Calculated properties

At the PBEsol level, a random distribution of molybdenum vacancies in Mo₅Si₃ in I4/mcm (Mo-site fraction 10%, overall site fraction 6.2/100) shows a typical d_NN(Si–Si) of 3.19 Å, a typical nearest-neighbor distance from Si to Mo of 2.50 Å and a typical d_NN(Mo–Mo) of 2.68 Å. According to PBEsol, randomly distributed Si_W substitutional defects in W in Im3̄m (c = 3.0/100 per lattice site) has a typical d_NN(Si–Si) of 5.32 Å, a typical nearest-neighbor distance from Si to W of 2.71 Å and a typical d_NN(W–W) of 2.71 Å. At the PBEsol level, a random distribution of silicon vacancies in RhSi in P2₁3 (Si-site fraction 12%, overall site fraction 6.2/100) shows a typical d_NN(Si–Si) of 2.84 Å, a typical nearest-neighbor distance from Si to Rh of 2.42 Å and a typical d_NN(Rh–Rh) of 2.82 Å. According to PBEsol, randomly distributed Si_Ta substitutional defects in TaN in Fm3̄m (Ta-site fraction 12%, overall site fraction 5.8/100) (remark: the perfect host distorts too; many defects may have changed form on relaxing) has a typical d_NN(Si–Si) of 2.87 Å, a typical nearest-neighbor distance from Si to Ta of 2.91 Å, a typical nearest-neighbor distance from Si to N of 1.77 Å, a typical d_NN(Ta–Ta) of 2.84 Å, a typical nearest-neighbor distance from Ta to N of 2.16 Å and a typical d_NN(N–N) of 2.76 Å. According to PBEsol, randomly placed Ti vacancies in Ti5Si3 in P63/mcm (6.2 per 100 lattice sites, or 10% of the Ti sites) has a typical d_NN(Si–Si) of 2.91 Å, a typical nearest-neighbor distance from Si to Ti of 2.53 Å and a typical d_NN(Ti–Ti) of 3.01 Å.